First-principles data

1. PdAu, (11-20) film, about 7 Å thick ({110} on the underlying cubic axes), with Ni for the outermost Pd: PBEsol work function φ 5.07 eV
2. NbMo3S8 [Pmm2], Al substituting for Mo (site 1 of 3), 1 in 6: r2SCAN+D3(BJ) (remark: doubtful) N(E) within ~0.4 eV of E_F 0.426 states/eV per atom
3. AlGa5Se3S3, neutral Ga vacancy (next to 1 Al, 2 S and 1 Se) in a sheet, 36-atom cell, from the pure elements: SevenNet-l3i5 (machine-learned potential) formation energy 1.83 eV
4. MnP-type palladium monogermanide [No. 62]: PBE formation energy per atom -0.46 eV per atom
5. orthorhombic ThAu [No. 63]: r²SCAN N(E) within ~0.4 eV of E_F 0.951 states/eV per atom
6. rhombohedral Y₂Pt₂BiSb [No. 160], tellurium replacing antimony (Te_Sb), 1 out of 4: PET-MAD-S 1.6 (machine-learned potential) energy of substitution 0.13 eV
7. MgO, (110) film, about 12 Å thick: PBEsol calculated smallest direct gap 2.151 eV
8. monoclinic Hf₃S₅Se [No. 8]: r2SCAN+D3(BJ) volume 22.9 A^3/atom